Computed values

ωB97X-D3(BJ) gives the gas-phase reaction HF + SiH(OSiH3)3 → H2 + SiF(OSiH3)3 (second reactant: a molecular model of a hydride; surface modeled: silica) a H-H distance (new bond in the first product) of 0.76 Å, a H-H Mayer bond order (new bond in the first product) of 1.00, a length of the newly formed Si–F bond in the second product of 1.58 Å, a Mayer bond order (MBO) of the newly formed Si–F bond in the second product of 1.22 and a Hirshfeld charge q(Si) at the reaction site of product 2 of 0.63 e. r2SCAN meta-GGA gives an O atom (neighbours Ga at 1.85 Å (which has 4 O), In at 2.12 Å (5 O), In at 2.19 Å (4 O); 3.22 Å from the defect) at an O vacancy (charge +1; the missing O was bonded to 1 In and 3 Zn; nearest metals Zn at 1.9 Å, Zn at 2.0 Å, In at 2.2 Å, Zn at 2.4 Å and Ga at 3.4 Å) in InGaZnO$_4$ in the amorphous phase (remark: not checked against measurements; a learned potential made the glass; it may ionize in a larger cell; this form is never the stable one in HSE06) an isotropic ¹⁷O hyperfine constant a$_{iso}$ of -101 MHz, a smallest-magnitude principal component of the oxygen-17 hyperfine interaction of -94.0 MHz, a ¹⁷O hyperfine coupling A$_{yy}$ (intermediate-magnitude principal value) of -94.0 MHz and a ¹⁷O hyperfine tensor eigenvalue of greatest magnitude of -116 MHz. ωB97M-V//ωB97X-D3(BJ) predicts that gaseous YH (name: yttrium monohydride) has a positive-ion energy change on relaxing from the neutral's geometry of -0.02 eV and an anion energy change on optimisation from the neutral molecule's geometry of -0.11 eV. LAK on r2SCAN geometries predicts that an O atom (bonded to 3 In and 1 Zn; 2.70 Å from the defect) at interstitial H (charge -1; as a hydroxyl; nearest metals In at 2.5 Å, In at 2.7 Å, Ga at 2.8 Å, In at 2.8 Å and In at 2.9 Å) in amorphous In-Ga-Zn oxide (In:Ga:Zn = 2:2:1) (remark: such values missed their lab check; a learned potential made the glass; metals trap two of the electrons, and in HSE06 such forms are almost never as stable as charge +1) has a NQCC C_Q for ¹⁷O of 1.61 MHz. harmonic transition-state theory on RPBE//rev-vdW-DF2 predicts that HCN* dissociation to CH* + N* at the (110) surface of tungsten has a log10(k$_1$/s⁻¹), forward step, T = 200 °C of 3.2, a log10(k$_1$/s⁻¹), forward step, T = 300 °C of 5.0, a log10(k$_1$/s⁻¹), forward step, T = 400 °C of 6.2, a log10 of the site-normalized backward rate constant in s⁻¹ at unit coverages, 300 °C of -3.0 and a log10 of the reaction probability per gas-surface collision at 300 °C of 0.0. rev-vdW-DF2 predicts that SiH$_2$F* dissociation to SiHF* + H* at the (0001) surface of ruthenium has a d$_{TS}$(Si-H), breaking bond of 2.19 Å, a magnitude of the imaginary frequency at the transition state in the rigid-slab approximation of 283 cm-1 and a net Bader charge on the adsorbate in the activated complex of 0.20 e. rev-vdW-DF2 gives an adlayer of AlF on Mo(321) (1.11 nm² cell) an electron work function at a surface coverage of 12.6 nm⁻² of 4.83 eV, an average net Bader charge on each adsorbate at 12.6 nm^-2 of 0.35 e, an electron work function at a surface coverage of 14.4 nm⁻² of 4.99 eV, an average net Bader charge on each adsorbate at 14.4 nm^-2 of 0.40 e, an electron work function at a surface coverage of 16.2 nm⁻² of 5.03 eV and an average net Bader charge on each adsorbate at 16.2 nm^-2 of 0.47 e. ωB97M-V//ωB97X-D3(BJ) gives the electron-induced heterolytic dissociation Co(CO)$_3$(NO) → Co(CO)$_2$(NO)⁻ + CO⁺ in the gas phase (remark: not checked against measurements; spin-contaminated) a thermochemical reaction threshold ΔE(0 K) of 13.86 eV. ωB97M-V/C-PCM//B3LYP-D4 predicts that Si–O bond scission in Si(OH)$_2$F-OSiH$_3$, a molecular model of SiO$_2$, via acidic hydrolysis with H$_3$O⁺ in water (6 extra explicit H2O, [etchant] = 1 M, associative pathway) (remark: this method missed its lab check; probably too high, as the hydronium must stay beside the bond) has a free energy of the product complex with respect to the isolated reactants at 25 °C of 45.2 kJ/mol. RPA+rSE@PBEsol//r2SCAN+rVV10 gives HNMe2 adsorbed on amorphous Al2O3 with 7.2 OH per nm² (coverage 0.90 × 10¹⁴ cm⁻², molecular state) (remark: not checked against measurements; one small patch, and a learned potential made the glass; the surface is metastable, as it has a lower form) a binding energy to the surface (negative if bound) of -1.53 eV. HSE06 hybrid DFT predicts that a Si dangling bond (backed by two Si and one O) with added F near the interface of La-doped HfO2/SiO2 on Si(001) (depth 0.4 Å in the Si, lower (001) face against SiO$_2$, interface 4) (remark: one site in one model) has a M$_{tot}$ (spin) for charge state 0 of 0.00 Bohr magnetons, a d$_{min}$ of the F atom (bond to Si, q = 0) of 1.593 Å and a Q(F) from IAO analysis, charge state 0 of -0.54 e. B2GP-PLYP-D3(BJ)//ωB97X-D3(BJ) predicts that gaseous BHMeCl (name: chloro(methyl)borane) has a VIE of 11.09 eV and an adiabatic ionization potential of 10.66 eV. r2SCAN meta-GGA predicts that Si segregant at the O-terminated Mo(110)/SiO$_2$(0001) coincidence interface (SiO$_2$ as α-quartz) (interfacial solute density of one atom per 1.19 nm², 17:6 surface cells in coincidence at 4.7°, SiO$_2$ side strained by -0.9% and -4.3%) (remark: this method missed its lab check; an idealized interface, with no sites tried inside the SiO2; the partner has distorted; the conductor would break within itself first; the fracture surfaces are metastable; the bare oxygen-rich face may have a lower form) has a Rice-Wang change in cleavage work per impurity atom (negative when embrittling), impurity left on the Mo side of the cleaved interface of -0.77 eV and a ΔW$_{sep}$ per unit area, solute staying with the Mo slab on separation of -0.10 J/m2. RPBE-D3//r2SCAN+rVV10 gives 3-hexyne adsorbed on amorphous SiO2 with 4.1 OH per nm² (coverage 0.69 per nm², intact) (remark: the same calculation in r2SCAN+rVV10 missed its lab check; one small patch, and a learned potential made the glass; the surface is metastable, as it has a lower form) a binding energy to the surface (negative if bound) of -0.90 eV. HSE06-D3(BJ)//r2SCAN+rVV10 predicts that the etch step (*Si)2(*SiF)CF + HF(g) → (*Si)(*SiF)CHF + *SiF (HF breaking the C-Si back bond; C in place of the reacting Si atom) on Si(100)-2×1 with the dangling bond of every dimer atom saturated by one F (simulation cell of 1.18 nm²) (remark: its k-points omit Γ, so the gap may be too wide) has a theoretical band gap of the thin slab before the reaction step, including surface states of 1.84 eV, a slab HOMO energy vs. vacuum before the reaction step of -7.14 eV, a slab LUMO energy vs. vacuum before the reaction step of -5.30 eV, a theoretical transition-state bandgap of the thin slab with surface states of 1.88 eV and a theoretical HOMO–LUMO gap of the thin slab with the reaction products adsorbed, including surface states of 2.04 eV. r2SCAN+rVV10//rev-vdW-DF2 predicts that decomposition of adsorbed CCCC to adsorbed CCC and adsorbed atomic carbon on Al/Ir-terminated IrAl(110) (remark: the same calculation in rev-vdW-DF2 missed its lab check) has a barrier height from the adsorbed reactant to the transition state of 2.54 eV. RPBE + transition-state theory with r2SCAN vibrations predicts that complex of one Al atom on an Cu site and one Cu vacancy in AlCu$_3$ in Pmmn, no. 59 (in the setting with a < b) (remark: the same calculation in r2SCAN missed its lab check on diffusion in compounds; a lower path may exist) has a log₁₀ of the defect's own diffusivity parallel to c (cm²/s, not multiplied by defect concentration) at 300 °C of -9.4. harmonic transition-state theory on rev-vdW-DF2 predicts that CH$_3$CH$_2$CH$_2$C* dissociation to CH$_3$CH$_2$CHC* + H* at the (111) surface of iridium (remark: this method missed its lab check on barriers) has a log10(k$_1$/s⁻¹), forward step, T = 200 °C of 6.3, a log10(k$_1$/s⁻¹), forward step, T = 300 °C of 7.4, a log10(k$_1$/s⁻¹), forward step, T = 400 °C of 8.2 and a log10 of the site-normalized backward rate constant in s⁻¹ at unit coverages, 300 °C of 6.7. rev-vdW-DF2 gives solid Ru(C13H19)2 (C13H19 has SMILES C=C(C)[CH-]C1=CCC2CC1C2(C)C) (molecular crystal, space group P21, 2 formula units per primitive cell, hypothetical packing copied from the Fe analogue) (remark: this method missed its lab check on differences between like compounds; this functional's sublimation energies depend on the pseudopotentials) a ΔE$_{sub}$ (static, no vibrations) of 134.8 kJ/mol, an enthalpy of sublimation at 298 K, estimated as the static sublimation energy minus 2RT of 129.8 kJ/mol, a rigid-molecule static sublimation energy (in-crystal molecular geometry) of 138.3 kJ/mol and a ΔE$_{relax}$ (isolated molecule, crystal geometry → optimized geometry) of -3.5 kJ/mol. ωB97M-V//r2SCAN+rVV10 gives the etch reaction InF3(s) + CH3OH(g) → InF2(OCH3)(g) + HF(g) of bulk solid InF$_3$ in R-3c (remark: only r2SCAN+rVV10 has a lab check's verdict) an overall reaction energy per atom removed of 3.81 eV. ωB97M(2)//PBE0-D3(BJ) gives the gas-phase reaction [In(nPr)3]2 → 2 In(nPr)3 (remark: the dimer is a loose pair) a dissociation enthalpy at 298 K of 32.6 kJ/mol. r2SCAN meta-GGA gives polar orthorhombic (Pca2_1) HfO$_2$, Zr on 50% of cation sites, dopants filling adjacent cation planes in turn, planes normal to the polar phase's c axis (Hf$_{16}$Zr$_{16}$O$_{64}$ cell at zero stress, coherent polarization reversal along the Pbcm pathway, O ions moving across the cation planes) (remark: not checked against measurements) a barrier height for polarization switching of 162.2 meV per formula unit, an E$_{reversed}$ − E$_{initial}$ (dopants fixed in place) of 0.0 meV per formula unit and a P$_{sp}$ (half the switching charge along c) of 68.5 μC/cm2. r2SCAN+rVV10 predicts that one Ni atom on free-standing monolayer h-BN with a 21.8° tilt boundary of pentagons and heptagons, with N-N bonds (where it lands from below) (remark: this method missed its lab check) has an out-of-plane position relative to the sheet center plane of -1.77 Å. r2SCAN on HSE06 geometries gives interstitial N in monoclinic ZrO2 in P21/c (charge 0, spin 1/2, about C1 symmetry, nucleus: Zr with 7 O at 2.08 to 2.32 Å and 1 N at 2.22 Å, 2.22 Å from the atom with the most spin) (remark: this charge is never the stable one; the isotropic part is numerically unsure by about 3 MHz; the isotropic part lacks core polarization; in a test radical the isotropic part was over 25% off the all-electron value) a ⁹¹Zr Fermi contact term A$_{iso}$ of 6.87 MHz. RPBE//r2SCAN+rVV10 gives the etch step HF(g) → F (on 1 Mo) + H (on 2 Mo) (HF splitting its H-F bond, starting over Mo and S) on monolayer MoS2, with one top S in 16 missing (1.40 nm² cell) (remark: not checked against measurements) an activation barrier relative to the adsorbed reactants of 0.87 eV, a transition-state energy relative to the separated reactants of 0.90 eV and a back-reaction barrier of 0.29 eV. PBEsol (partly with r2SCAN force constants) + T-matrix and Boltzmann transport gives N on Ge's site in zinc-blende GeSi in F-43m (ordered model, neutral, 1 unpaired electron, N relaxed off the site) (remark: the same calculation in r2SCAN missed its lab check; leaves out scattering by the defect's spin or reorientation; from a small supercell, whose images affect the defect strongly; the real, disordered material conducts heat much less well) a concentration of defects at which the phonon thermal conductivity at 300 K falls by 10% of 3.2e+18 per cm³ and a concentration of defects at which the phonon thermal conductivity at 300 K falls by 50% of 4.3e+19 per cm³. r2SCAN+rVV10 gives a carbon dangling bond with three silicon back bonds near the interface between SiO$_2$ and the polar surfaces of 4H-SiC (0.8 Å into the 4H-SiC from interface 2, the C face, (000-1), of 4H-SiC against SiO2, total charge 0, reaction: C• + H2O → C-OH + H) (remark: one path at one site in one model; the released atom ends up bonded, not free; an end point may not be fully relaxed; the path dips below its start; not checked against measurements) an E$_{IS}$ − E(DB⁰) − E(H$_2$O, gas) of -0.51 eV. PBEsol on r2SCAN geometries gives slip by 1/2[110] on the (001) plane in MgO in Fm-3m, no. 225 (slip between atomic layers separated by 2.10 Å) (remark: not checked against measurements) an unstable stacking fault energy γ$_{usf}$ with relaxation only normal to the slip plane of 1922 mJ/m². r2SCAN+rVV10 gives initially clean InP(110) with 4.1 adsorbed HBr molecules per nm² (surface area of 1.47 nm² per cell) (remark: from a provisional projection) a mean ICOHP of the intact P–In back bonds before modification, for surface P bonded to 1 H of the added atoms of -4.80 eV and a post-modification mean ICOHP of surviving back bonds to In at surface P bonded to 1 added H of -4.45 eV. HSE06 hybrid DFT predicts that cerium-doped ZrO$_2$ in the polar Pca2_1 phase, Ce on 18.8% of cation sites (zero external stress, random alloy modelled by one Zr$_{26}$Ce$_6$O$_{64}$ SQS) (remark: not checked against measurements) has an average high-frequency dielectric constant ε$_∞$ of 4.85. HSE06 hybrid DFT gives an O vacancy holding one H (charge 0; as H on metal; the missing O was bonded to 3 In and 1 Ga; nearest metals Ga at 1.8 Å, In at 2.2 Å, In at 2.4 Å, In at 2.8 Å and Ga at 3.0 Å) in amorphous indium gallium oxide with an atomic In:Ga ratio of 1:2 (remark: not checked against measurements; a learned potential made the glass) a ΔE vs. the mean of the q+1 and q−1 charge states (state q never stable if ΔE > 0) of 1.01 eV. RPBE predicts that the clean Ta-terminated θ-TaN(0001) surface with an adsorbed Cu_3 cluster (most stable configuration found, no reaction with the surface) (remark: the same calculation in r2SCAN+rVV10 missed its lab check) has an E$_b$ = [n E$_{adatom}$/slab − E$_{cluster}$/slab − (n − 1) E$_{slab}$]/n of 0.07 eV, an E_(N−1) + E$_1$ − E$_N$ (adsorbed clusters and isolated adatom) of 0.17 eV, an E$_{form}$ per atom (vs. bulk metal) of -0.33 eV and an average binding energy per atom of the supported cluster, free-atom reference (positive = bound) of 3.37 eV.